Be<sub>2</sub>F<sub>6</sub>Mn in No. 15 | r2SCAN+U | magnetisation 0.55 T